Calculated properties

Compound & Space group & Case & Theory & Remark & Result \\
\hline
TiNb5Ga2C2 & Amm2 & - & DFT-r2SCAN & - & formation energy per atom -0.64 eV atom⁻¹ \\
Pb$_{4}$GeS$_{5}$ & I4 & (001) biaxial strain, ε$_{∥}$ = -2.4%, ε$_{⊥}$ = 0 & DFT-r2SCAN & - & ⟨d$_{NN}$⟩ 2.726 Å; min. Pb–1NN distance 2.875 Å; longest Pb–X distance (X = first-shell neighbor) 3.051 Å \\
CsLaCdSe$_{3}$ & Cmcm & - & PET-MAD-S 1.6+D3(BJ) (machine-learned potential) & without LO-TO splitting & highest-frequency Γ mode without LO–TO splitting 201 cm-1 \\
Pd$_{2}$Pt$_{3}$Ni$_{2}$ & I4mm & - & DFT-PBEsol & - & calculated band gap 0.00 eV \\
BaSrW$_{2}$O$_{8}$ & I$\bar{4}$ & - & DFT-r2SCAN & doubtful & electron effective mass m* 2.09 m₀ \\
In3AlNAs3 & P3m1 & - & DFT (LDA) & - & V/N 22.8 Å³ per atom \\
AuGaF$_{5}$ & P4/n & - & rVV10 & - & V/N 14.7 Å³ per atom \\
Sc$_{3}$Ru$_{2}$Ga & P4/mmm & (001) biaxial strain, ε = +2% & DFT (LDA) & - & density of states within about 0.2 eV of the Fermi energy 0.510 states/eV per atom \\
PtAu$_{3}$Pd$_{3}$Al & C2/c & - & EAM (force field) & without LO-TO splitting & highest-frequency Γ mode without LO–TO splitting 270 cm-1 \\
AlNbF8 & Amm2 & - & TASK & - & absorption edge at α = 10 μm⁻¹ 7.190 eV; reflectivity R(λ = 589 nm) 3.161 %; index of refraction at 589 nm 1.433; 589 nm extinction coefficient 0.000; index of refraction at 193 nm 1.619; 193 nm extinction coefficient 0.037 \\
WMoSeTe$_{3}$ & P3m1 & - & HSE12s & - & calculated direct band gap 0.579 eV \\
ramsdellite TiO2 & Pnma & +2.4% uniaxial strain along [001], other dimensions held & GFN1-xTB (tight binding) & - & E(ε) − E(0) 2.211 meV atom⁻¹; longitudinal stress in uniaxial tension (+) or compression (−) 2.913 GPa \\
LaIr$_{2}$Zn$_{2}$ & I4/mmm & +5.4% [100]/[001] shear strain & r2SCAN+SOC & - & density of states within about 0.2 eV of the Fermi energy 0.466 states/eV per atom \\
1T-VS$_{2}$ & - & at 4.5 GPa & r2SCAN+D3(BJ) & - & volume change -7.455 % \\
Cs$_{2}$PtF$_{5}$ & P4/mmm & - & DFT-PBEsol & - & density of states within about 0.2 eV of the Fermi energy 0.061 states/eV per atom \\
Mn$_{2}$Pd$_{3}$Al & P4mm & - & mBEEF & - & magnetization M 1.42 μB/atom \\
CaLaAu$_{2}$Pb$_{2}$ & P$\bar{3}$m1 & - & DFT-r2SCAN & - & V/N 26.2 Å³ per atom \\
Ce2Co2PbGeH2 & P4mm & - & SevenNet-l3i5 (machine-learned potential) & - & bulk modulus K 69 GPa \\
Ga$_{4}$AlSb$_{2}$As$_{3}$ & Imm2 & - & r2SCAN+rVV10 & doubtful: it includes the strain energy of another functional's geometry & formation energy per atom -0.33 eV atom⁻¹ \\
Na$_{2}$MnF$_{6}$ & P$\bar{3}$1m & opposite spins on successive (11$\bar{2}$0) layers & PBEsol+SOC & - & magnetization M 0.00 μB/atom \\
Hf$_{4}$Fe$_{4}$Au$_{2}$Rh$_{2}$AlIn$_{3}$ & Fmm2 & - & HSE12s & - & density of states within about 0.4 eV of the Fermi energy 0.198 states/eV per atom; spin polarization around the Fermi energy 51.02 %; maximum local spin moment 2.984 μ_B \\
Mg$_{4}$SSe$_{2}$Te & C222 & uniaxially strained by +1.6% along [001], zero transverse strain & TASK & - & calculated direct band gap 4.439 eV \\
Sc$_{3}$Ir$_{2}$Cd$_{3}$ & P$\bar{6}$2m & - & DFT-r2SCAN & - & ρ$_{calc}$ 9.157 g/cc; ⟨d$_{NN}$⟩ 2.822 Å; unit-cell edge length a 7.511 Å; lattice parameter c 3.179 Å; mean distance d$_{avg}$ of the 12 nearest atoms from the Cd site 3.094 Å \\
WGeO4 & P4/mmm & - & DFT-PBEsol & - & formation energy per atom -1.57 eV atom⁻¹ \\